Computed values

Crystal	Space group	System	Functional	Remark	Maximum zone-center phonon frequency (no LO-TO splitting) [cm-1]
YScLa2O6	P21/c	-	DFT (r2SCAN)	without LO-TO splitting	635
Ge2Si	I-4m2	+2% (110) biaxial strain	GFN1-xTB (tight binding)	without LO-TO splitting	312
AlNaSi	P4/nmm	-	DFT (r2SCAN)	without LO-TO splitting	413
ordered Hf0.25Zr0.25Ti0.5Se2	Pmm2	-	MACE-MPA-0 (machine-learned potential)	without LO-TO splitting	194